Calculated properties

the gas-phase protolysis In(NH2)Cl2 + NH3 → In(NH2)2Cl + HCl / ωB97X-D3(BJ) / molar reaction entropy ΔrS at T = 298 K and p = 1 bar -1.5 J/(mol K) / zero-point vibrational energy contribution to the heat of reaction -9.6 kJ mol⁻¹
gas-phase ligand exchange between NbF5 and GeH4 to form NbHF4 and GeH3F / ωB97X-D3(BJ) / molar reaction entropy ΔrS at T = 298 K and p = 1 bar 24.3 J/(mol K) / zero-point vibrational energy contribution to the heat of reaction 2.5 kJ mol⁻¹
gas-phase metathesis of Nb(CH3)3Cl2 with SiH3N(CH3)2 to form Nb(N(CH3)2)(CH3)2Cl2 and SiH3CH3 / ωB97X-D3(BJ) / molar reaction entropy ΔrS at T = 298 K and p = 1 bar -17.4 J/(mol K) / zero-point vibrational energy contribution to the heat of reaction 3.1 kJ mol⁻¹
gas-phase ligand exchange between PtF6 and SiH2Cl2 to form PtClF5 and SiH2ClF / ωB97X-D3(BJ) / molar reaction entropy ΔrS at T = 298 K and p = 1 bar 22.1 J/(mol K) / zero-point vibrational energy contribution to the heat of reaction -0.8 kJ mol⁻¹
gas-phase protolysis Sc(Me-amd)Cp2 + CH3OH → Sc(Me-amd)(CH3O)Cp + CpH, Me-amd: N,N'-dimethylacetamidinate / ωB97X-D3(BJ) / molar reaction entropy ΔrS at T = 298 K and p = 1 bar 23.8 J/(mol K) / zero-point vibrational energy contribution to the heat of reaction -4.0 kJ mol⁻¹
gas-phase reaction Hf(CH3)2Cp2 + SiCl(OSiH3)3 → Hf(CH3)2CpCl + Si(OSiH3)3(cyclo[CHCHCHCHCH]), second reactant: a molecular model of a chloride; surface modeled: silica / ωB97X-D3(BJ) / molar reaction entropy ΔrS at T = 298 K and p = 1 bar 21.8 J/(mol K) / zero-point vibrational energy contribution to the heat of reaction -6.2 kJ mol⁻¹
gas-phase ligand exchange between ZrH3Cl and BH3 to form ZrH4 and BH2Cl / ωB97X-D3(BJ) / molar reaction entropy ΔrS at T = 298 K and p = 1 bar -1.2 J/(mol K) / zero-point vibrational energy contribution to the heat of reaction -3.4 kJ mol⁻¹
gas-phase reaction Ir(Me-amd)(CO)2 + CH3 → Ir(CH3NC(CH2)NCH3)(CO)2 + CH4, Me-amd: N,N'-dimethylacetamidinate / ωB97X-D3(BJ) / molar reaction entropy ΔrS at T = 298 K and p = 1 bar -11.4 J/(mol K) / zero-point vibrational energy contribution to the heat of reaction 4.3 kJ mol⁻¹
gas-phase ligand exchange between CuI and Al(C2H5)3 to form Cu(C2H5) and Al(C2H5)2I / ωB97X-D3(BJ) / molar reaction entropy ΔrS at T = 298 K and p = 1 bar 12.0 J/(mol K) / zero-point vibrational energy contribution to the heat of reaction 1.4 kJ mol⁻¹
gas-phase ligand exchange between SiHI2CH2CH3 and Zn(C2H5)2 to form SiI2(CH2CH3)2 and ZnH(C2H5) / ωB97X-D3(BJ) / molar reaction entropy ΔrS at T = 298 K and p = 1 bar -24.2 J/(mol K) / zero-point vibrational energy contribution to the heat of reaction -1.7 kJ mol⁻¹
gas-phase reaction HfCpCl3 → HfCpCl2 + Cl / PBE0-D3(BJ) (remark: not checked against measurements) / molar reaction entropy at 298 K, 1 bar 130 J/(mol K)
gas-phase ligand exchange between Nb(CH3O)5 and AlCl3 to form Nb(CH3O)4Cl and Al(CH3O)Cl2 / ωB97X-D3(BJ) / molar reaction entropy ΔrS at T = 298 K and p = 1 bar 9.5 J/(mol K) / zero-point vibrational energy contribution to the heat of reaction 2.5 kJ mol⁻¹
AlHCl2(g) + AlH3(g) → 2 AlH2Cl(g) / ωB97X-D3(BJ) / molar reaction entropy ΔrS at T = 298 K and p = 1 bar 10.4 J/(mol K) / zero-point vibrational energy contribution to the heat of reaction 1.6 kJ mol⁻¹
NiCl2 + PH3 → Ni(PH2)Cl + HCl (gas-phase protonolysis) / ωB97X-D3(BJ) / molar reaction entropy ΔrS at T = 298 K and p = 1 bar 20.1 J/(mol K) / zero-point vibrational energy contribution to the heat of reaction -5.2 kJ mol⁻¹
the gas-phase protolysis TaH3Cp2 + HCl → TaH2Cp2Cl + H2 / ωB97X-D3(BJ) / molar reaction entropy ΔrS at T = 298 K and p = 1 bar -20.1 J/(mol K) / zero-point vibrational energy contribution to the heat of reaction -5.8 kJ mol⁻¹
Ru(OH)Cl(CO)3 + H2O → Ru(OH)2(CO)3 + HCl (gas-phase protonolysis) / ωB97X-D3(BJ) / molar reaction entropy ΔrS at T = 298 K and p = 1 bar -3.0 J/(mol K) / zero-point vibrational energy contribution to the heat of reaction -5.2 kJ mol⁻¹
BCl2NH2 + NH3 → BCl(NH2)2 + HCl (gas-phase protonolysis) / ωB97X-D3(BJ) / molar reaction entropy ΔrS at T = 298 K and p = 1 bar -4.4 J/(mol K) / zero-point vibrational energy contribution to the heat of reaction -5.9 kJ mol⁻¹
SiH2Cl2 + CH3SH → SiHCl2SCH3 + H2 (gas-phase protonolysis) / ωB97X-D3(BJ) / molar reaction entropy ΔrS at T = 298 K and p = 1 bar -43.1 J/(mol K) / zero-point vibrational energy contribution to the heat of reaction -12.1 kJ mol⁻¹
gas-phase ligand-exchange reaction of CrO2Cl2 with SiH3N(CH3)2 to form CrO2(N(CH3)2)Cl and SiH3Cl / ωB97X-D3(BJ) / molar reaction entropy ΔrS at T = 298 K and p = 1 bar -9.4 J/(mol K) / zero-point vibrational energy contribution to the heat of reaction 0.0 kJ mol⁻¹
gas-phase reaction Sc(SiH3)3 → Sc(SiH3)2 + SiH3 / PBE0-D3(BJ) (remark: not checked against measurements) / ΔS of reaction at T = 298 K and p = 1 bar 149 J/(mol K)
gas-phase protolysis Ta(N(CH3)2)5 + CH3CH(CH3)OH → Ta(CH3CH(CH3)O)(N(CH3)2)4 + HN(CH3)2 / ωB97X-D3(BJ) / molar reaction entropy ΔrS at T = 298 K and p = 1 bar 1.3 J/(mol K) / zero-point vibrational energy contribution to the heat of reaction 1.5 kJ mol⁻¹
CrO2Cl2 + HI → CrO2ClI + HCl (gas-phase protonolysis) / ωB97X-D3(BJ) / molar reaction entropy ΔrS at T = 298 K and p = 1 bar 5.9 J/(mol K) / zero-point vibrational energy contribution to the heat of reaction 1.7 kJ mol⁻¹
the gas-phase oxidative addition CoCl2 + CH3CH2I → Co(C2H5)Cl2I / ωB97X-D3(BJ) (remark: spin-contaminated; a ground state's spin is unsure) / molar reaction entropy ΔrS at T = 298 K and p = 1 bar -134.3 J/(mol K) / zero-point vibrational energy contribution to the heat of reaction -3.5 kJ mol⁻¹
gas-phase addition Mo((CH3)3CN)2Cl2 + Si2H6 → Mo(SiH3NC(CH3)3)((CH3)3CN)(SiH3)Cl2 / ωB97X-D3(BJ) / molar reaction entropy ΔrS at T = 298 K and p = 1 bar -185.4 J/(mol K) / zero-point vibrational energy contribution to the heat of reaction 12.3 kJ mol⁻¹